Simulation summary

| compound | space group | case | method | remark | result |
|---|---|---|---|---|---|
| Cu3AgAl4O8 | R-3m | - | DFT-PBEsol | - | elastic Debye temperature 582.6 K |
| In2PSb | P21/m | (001) surface, 10.8 Å film | DFT (LDA) | - | density of states within about 0.2 eV of the Fermi level 0.405 states/eV per atom |
| In3AlAs2Sb2 | R3m | Sn substituting for In (next to 1 As and 3 Sb), 1 in 12 | DFT (r2SCAN) | doubtful | substitution energy 0.9 eV |
| SrCo4Ge6 | - | (001) film, about 8 Å thick (on the ordered crystal's own axes) | vdW-DF-cx | - | electron affinity 4.4 eV |
| rhombohedral Ba<sub>6</sub>PdAu<sub>2</sub>Ag | R3 | neutral gold monovacancy (V<sub>Au</sub>) (next to 6 Ba and 1 Pd), 30-atom cell | DFT (r2SCAN) | - | density of states within about 0.4 eV of the Fermi level 0.730 states/eV per atom |
| tetragonal Y<sub>2</sub>Co<sub>4</sub>Si<sub>3</sub>P | P4mm | neutral hydrogen interstitial defect (H<sub>i</sub>), 40-atom cell | DFT (r2SCAN) | doubtful: the average over energy may be far from the value at the Fermi level itself, and can even change the other way | spin polarisation near the Fermi level 12.09 % |
| monoclinic LaPd<sub>8</sub>Cu<sub>4</sub> | C2/m | neutral native palladium interstitial (Pd<sub>i</sub>), 26-atom cell, from the pure elements | r2SCAN+SOC | doubtful: it includes the strain energy of another functional's geometry | formation energy 2.1 eV |
| Ti3Cu2 | I4/mmm | (110) surface, 6.5 Å film | BEEF-vdW | - | work function 4.4 eV |
| trigonal Pd<sub>4</sub>Cu<sub>3</sub>Al<sub>2</sub>(10-11) surface | P-3m1 | 9.9 Å film | hybrid DFT (HSE06) | doubtful | density of states within about 0.2 eV of the Fermi level 0.298 states/eV per atom |
| CaRhBi2 | P4/nmm | (100) surface, 9.0 Å film | DFT (LDA) | - | density of states within about 0.2 eV of the Fermi level 0.356 states/eV per atom |
| tetragonal Mg<sub>4</sub>Sc<sub>5</sub>Au | P4/mmm | - | SOGGA | - | density of states within about 0.4 eV of the Fermi level 1.062 states/eV per atom |
| tetragonal BaMnIrAs<sub>2</sub>(100) surface | I-4m2 | 3.9 Å film | hybrid DFT (HSE06) | not the ground state; doubtful | spin polarisation near the Fermi level -11.06 % |
| RbAgH2Br4 | I222 | Cl substituting for Br, 1 in 16 | DFT-PBEsol | - | calculated widest gap near the Fermi level 2.888 eV; calculated gap between filled and empty levels 2.888 eV |
| monoclinic SrAgSbSe<sub>3</sub> | P2<sub>1</sub>/m | - | DFT (r2SCAN) | - | formation energy -0.9 eV per atom |
| tetragonal ScCrO<sub>4</sub>(110) surface | I4<sub>1</sub>/amd | 9.5 Å film | DFT-PBEsol | - | work function 5.2 eV |
| monoclinic La<sub>6</sub>Sb<sub>3</sub>As<sub>2</sub>Te | C2/m | neutral arsenic monovacancy (V<sub>As</sub>), 36-atom cell, from the pure elements | TM | doubtful: it includes the strain energy of another functional's geometry | formation energy 3.8 eV |